Computed values

compound; space group; functional; result
Sc6Os7Al16; Fm-3m; DFT (r2SCAN); "unscreened free-carrier plasma energy ħω_p 2.55 eV; ħω of the lowest plasmon 19.15 eV; Q_LSP (−ε′/ε″) at 633 nm 0.08; solar-weighted absorptance of an optically thick sample 44 %; daylight transmittance of a 10 nm film 33 %; average interband contribution to Im(ε) in the 800–2500 nm range 39"
Ce2WMoN6; P2_1/c; DFT (r2SCAN); "unscreened free-carrier plasma energy ħω_p 2.80 eV; smallest principal value of unscreened ħω_p 2.61 eV; ħω of the lowest plasmon 13.73 eV; solar-weighted absorptance of an optically thick sample 55 %; daylight transmittance of a 10 nm film 31 %; width of the photon-energy range with hyperbolic dispersion 0.00 eV"
Y4N3; Pm-3m; DFT (r2SCAN); "unscreened free-carrier plasma energy ħω_p 3.27 eV; ħω of the lowest plasmon 12.75 eV; solar-weighted absorptance of an optically thick sample 61 %; daylight transmittance of a 10 nm film 58 %; average interband contribution to Im(ε) in the 800–2500 nm range 14"
Ir5Zn; P4/mmm; DFT (r2SCAN); "unscreened free-carrier plasma energy ħω_p 7.16 eV; smallest principal value of unscreened ħω_p 5.47 eV; Q_LSP (−ε′/ε″) at 633 nm 0.36; solar-weighted absorptance of an optically thick sample 25 %; daylight transmittance of a 10 nm film 11 %; width of the photon-energy range with hyperbolic dispersion 0.00 eV"
Mg6Ga2N; Fm-3m; DFT (r2SCAN); "unscreened free-carrier plasma energy ħω_p 5.29 eV; ħω of the lowest plasmon 13.16 eV; Q_LSP (−ε′/ε″) at 633 nm 0.08; solar-weighted absorptance of an optically thick sample 31 %; daylight transmittance of a 10 nm film 25 %; average interband contribution to Im(ε) in the 800–2500 nm range 33"
La8Bi3SbTe4; R-3m; r2SCAN+rVV10; "unscreened free-carrier plasma energy ħω_p 3.64 eV; smallest principal value of unscreened ħω_p 3.57 eV; ħω of the lowest plasmon 1.18 eV; optical transparency window width ΔE above the plasmon 0.21 eV; solar-weighted absorptance of an optically thick sample 62 %; daylight transmittance of a 10 nm film 48 %"
Hf2TlC; P63/mmc; DFT (r2SCAN); "unscreened free-carrier plasma energy ħω_p 4.20 eV; smallest principal value of unscreened ħω_p 1.94 eV; ħω of the lowest plasmon 14.89 eV; solar-weighted absorptance of an optically thick sample 46 %; daylight transmittance of a 10 nm film 24 %; width of the photon-energy range with hyperbolic dispersion 0.00 eV"
PdAg; P-6m2; DFT (r2SCAN); "unscreened free-carrier plasma energy ħω_p 6.41 eV; smallest principal value of unscreened ħω_p 6.02 eV; ħω of the lowest plasmon 6.98 eV; Q_LSP (−ε′/ε″) at 633 nm 0.38; solar-weighted absorptance of an optically thick sample 36 %; daylight transmittance of a 10 nm film 30 %"
Y2Pd3ZnGe4; P-4m2; DFT (r2SCAN); "unscreened free-carrier plasma energy ħω_p 4.59 eV; smallest principal value of unscreened ħω_p 3.95 eV; ħω of the lowest plasmon 14.98 eV; Q_LSP (−ε′/ε″) at 633 nm 0.11; solar-weighted absorptance of an optically thick sample 42 %; daylight transmittance of a 10 nm film 31 %"
TiCoPdSn; F-43m; DFT (r2SCAN); "unscreened free-carrier plasma energy ħω_p 2.22 eV; ħω of the lowest plasmon 14.19 eV; solar-weighted absorptance of an optically thick sample 50 %; daylight transmittance of a 10 nm film 31 %; average interband contribution to Im(ε) in the 800–2500 nm range 31"
Y2CuAl2; C2/m; DFT (r2SCAN); "unscreened free-carrier plasma energy ħω_p 2.75 eV; smallest principal value of unscreened ħω_p 2.21 eV; ħω of the lowest plasmon 13.29 eV; Q_LSP (−ε′/ε″) at 633 nm 0.35; solar-weighted absorptance of an optically thick sample 43 %; daylight transmittance of a 10 nm film 37 %"
Ce2Mo2C3; C2/m; DFT (r2SCAN); "unscreened free-carrier plasma energy ħω_p 2.26 eV; smallest principal value of unscreened ħω_p 1.80 eV; ħω of the lowest plasmon 16.72 eV; solar-weighted absorptance of an optically thick sample 47 %; daylight transmittance of a 10 nm film 26 %; width of the photon-energy range with hyperbolic dispersion 0.00 eV"
ScCoPdIn; F-43m; DFT (r2SCAN); "unscreened free-carrier plasma energy ħω_p 4.03 eV; ħω of the lowest plasmon 13.00 eV; solar-weighted absorptance of an optically thick sample 45 %; daylight transmittance of a 10 nm film 31 %; average interband contribution to Im(ε) in the 800–2500 nm range 30"
Ag3Au; Pmmn; DFT (r2SCAN); "unscreened free-carrier plasma energy ħω_p 8.10 eV; Q_LSP (−ε′/ε″) at 633 nm 4.7; solar-weighted absorptance of an optically thick sample 13 %; daylight transmittance of a 10 nm film 55 %; width of the photon-energy range with hyperbolic dispersion 0.00 eV; average interband contribution to Im(ε) in the 800–2500 nm range 19"
SrMg3Ga2; Immm; DFT (r2SCAN); "unscreened free-carrier plasma energy ħω_p 3.66 eV; smallest principal value of unscreened ħω_p 2.82 eV; ħω of the lowest plasmon 11.77 eV; Q_LSP (−ε′/ε″) at 633 nm 0.07; solar-weighted absorptance of an optically thick sample 40 %; daylight transmittance of a 10 nm film 17 %"
La2PtGa7; P4mm; DFT (r2SCAN); "unscreened free-carrier plasma energy ħω_p 3.38 eV; smallest principal value of unscreened ħω_p 2.38 eV; ħω of the lowest plasmon 13.66 eV; Q_LSP (−ε′/ε″) at 633 nm 0.08; solar-weighted absorptance of an optically thick sample 37 %; daylight transmittance of a 10 nm film 18 %"
Zr3Rh2Au; P4/mmm; DFT (r2SCAN); "unscreened free-carrier plasma energy ħω_p 5.15 eV; smallest principal value of unscreened ħω_p 2.86 eV; ħω of the lowest plasmon 12.20 eV; Q_LSP (−ε′/ε″) at 633 nm 0.81; solar-weighted absorptance of an optically thick sample 36 %; daylight transmittance of a 10 nm film 47 %"
LaMgNiGa2; Imm2; DFT (r2SCAN); "unscreened free-carrier plasma energy ħω_p 4.29 eV; ħω of the lowest plasmon 13.03 eV; Q_LSP (−ε′/ε″) at 633 nm 0.06; solar-weighted absorptance of an optically thick sample 41 %; daylight transmittance of a 10 nm film 26 %; width of the photon-energy range with hyperbolic dispersion 0.00 eV"
Sc2WRu5B2; P4/mbm; DFT (r2SCAN); "unscreened free-carrier plasma energy ħω_p 3.60 eV; smallest principal value of unscreened ħω_p 2.75 eV; ħω of the lowest plasmon 17.19 eV; solar-weighted absorptance of an optically thick sample 46 %; daylight transmittance of a 10 nm film 14 %; width of the photon-energy range with hyperbolic dispersion 0.00 eV"
La3Rh2In3; C2/m; DFT (r2SCAN); "unscreened free-carrier plasma energy ħω_p 2.85 eV; smallest principal value of unscreened ħω_p 2.40 eV; ħω of the lowest plasmon 12.04 eV; Q_LSP (−ε′/ε″) at 633 nm 0.08; solar-weighted absorptance of an optically thick sample 44 %; daylight transmittance of a 10 nm film 27 %"
YNi2P2; I4/mmm; DFT (r2SCAN); "unscreened free-carrier plasma energy ħω_p 4.25 eV; smallest principal value of unscreened ħω_p 4.04 eV; ħω of the lowest plasmon 18.47 eV; solar-weighted absorptance of an optically thick sample 48 %; daylight transmittance of a 10 nm film 32 %; width of the photon-energy range with hyperbolic dispersion 0.00 eV"
Pd6GeAs2; P-62m; DFT (r2SCAN); "unscreened free-carrier plasma energy ħω_p 4.10 eV; smallest principal value of unscreened ħω_p 3.91 eV; ħω of the lowest plasmon 16.34 eV; Q_LSP (−ε′/ε″) at 633 nm 0.02; solar-weighted absorptance of an optically thick sample 42 %; daylight transmittance of a 10 nm film 21 %"
Mg3PdSn; Pmma; DFT (r2SCAN); "unscreened free-carrier plasma energy ħω_p 5.95 eV; smallest principal value of unscreened ħω_p 4.95 eV; ħω of the lowest plasmon 11.25 eV; Q_LSP (−ε′/ε″) at 633 nm 0.52; solar-weighted absorptance of an optically thick sample 28 %; daylight transmittance of a 10 nm film 17 %"
Sc2Ti2Ge2C; I4/mmm; DFT (r2SCAN); "unscreened free-carrier plasma energy ħω_p 2.35 eV; ħω of the lowest plasmon 17.04 eV; solar-weighted absorptance of an optically thick sample 52 %; daylight transmittance of a 10 nm film 26 %; width of the photon-energy range with hyperbolic dispersion 0.00 eV; average interband contribution to Im(ε) in the 800–2500 nm range 22"
Hf2N; Pnnm; DFT (r2SCAN); "unscreened free-carrier plasma energy ħω_p 4.00 eV; smallest principal value of unscreened ħω_p 3.31 eV; solar-weighted absorptance of an optically thick sample 50 %; daylight transmittance of a 10 nm film 37 %; average interband contribution to Im(ε) in the 800–2500 nm range 22"
Y2PdPt4Ga3; P-4m2; DFT (r2SCAN); "unscreened free-carrier plasma energy ħω_p 4.05 eV; smallest principal value of unscreened ħω_p 3.28 eV; ħω of the lowest plasmon 13.36 eV; Q_LSP (−ε′/ε″) at 633 nm 0.29; solar-weighted absorptance of an optically thick sample 40 %; daylight transmittance of a 10 nm film 32 %"
Ti2Mo; Pnma; DFT (r2SCAN); "unscreened free-carrier plasma energy ħω_p 2.89 eV; smallest principal value of unscreened ħω_p 2.69 eV; ħω of the lowest plasmon 10.15 eV; solar-weighted absorptance of an optically thick sample 38 %; daylight transmittance of a 10 nm film 15 %; width of the photon-energy range with hyperbolic dispersion 0.00 eV"
Ti2Pd4Zn3; C2/m; DFT (r2SCAN); "unscreened free-carrier plasma energy ħω_p 2.71 eV; smallest principal value of unscreened ħω_p 1.96 eV; ħω of the lowest plasmon 11.81 eV; solar-weighted absorptance of an optically thick sample 43 %; daylight transmittance of a 10 nm film 21 %; width of the photon-energy range with hyperbolic dispersion 0.00 eV"
orthorhombic U; -; DFT (r2SCAN); "unscreened free-carrier plasma energy ħω_p 5.74 eV; smallest principal value of unscreened ħω_p 5.55 eV; ħω of the lowest plasmon 14.91 eV; Q_LSP (−ε′/ε″) at 633 nm 0.15; solar-weighted absorptance of an optically thick sample 29 %; daylight transmittance of a 10 nm film 8 %"
Sr3Mg2Ga9; Immm; DFT (r2SCAN); "unscreened free-carrier plasma energy ħω_p 4.11 eV; smallest principal value of unscreened ħω_p 3.47 eV; ħω of the lowest plasmon 12.86 eV; solar-weighted absorptance of an optically thick sample 39 %; daylight transmittance of a 10 nm film 15 %; width of the photon-energy range with hyperbolic dispersion 0.00 eV"
NiRuGa2; Fm-3m; DFT (r2SCAN); "unscreened free-carrier plasma energy ħω_p 5.12 eV; ħω of the lowest plasmon 19.91 eV; solar-weighted absorptance of an optically thick sample 45 %; daylight transmittance of a 10 nm film 28 %; average interband contribution to Im(ε) in the 800–2500 nm range 25"
Y2RuAlC; P4/mmm; DFT (r2SCAN); "unscreened free-carrier plasma energy ħω_p 4.02 eV; smallest principal value of unscreened ħω_p 3.69 eV; ħω of the lowest plasmon 15.38 eV; solar-weighted absorptance of an optically thick sample 46 %; daylight transmittance of a 10 nm film 25 %; width of the photon-energy range with hyperbolic dispersion 0.00 eV"